HSE06 (relaxed in HSE06) run on interstitial H in amorphous InGaZnO4 (cooled at 3 K/ps), 168-atom sample no. 1 (remark: a learned potential made the glass; the activation energy is too high, to judge by measurements; corrected for the glass's own relaxation) finished: long-range migration barrier from the deepest site (charge +1) = 1.47 eV
HSE06 run on quartz (SiO2) in P3_221, #154, boron–magnesium complex (BSi–MgSi), charge 0, spin 1/2, about C1 symmetry, nucleus: Si with 4 O at 1.57 to 1.66 Å, 4.27 Å from the atom with the most spin (remark: the isotropic part lacks core polarization) finished: principal ²⁹Si hyperfine value (smallest in size) = -0.34 MHz, principal ²⁹Si hyperfine value (middle in size) = -0.35 MHz, principal ²⁹Si hyperfine value (largest in size) = -1.11 MHz